First-principles data

monoclinic barium nickel phosphide Ba$_3$Ni$_2$P$_4$ [C2/m]; DFT-r2SCAN; mean imaginary part of the interband dielectric function from 800 to 2500 nm 12
Ba2YF7 [P21/c]; r²SCAN shifted to the HSE06 gap; direct-transition absorption onset at α = 1 × 10⁴ cm⁻¹ 9.30 eV; calculated onset–gap separation (E$_{onset}$ − E$_{gap}$) 0.09 eV; direct-transition absorption onset at α = 10 × 10⁴ cm⁻¹ 10.12 eV; absorption coefficient at 589 nm from direct transitions 0.00 per μm; limiting efficiency of a 0.5-micrometre-thick solar cell based on the direct absorption spectrum 0.0 %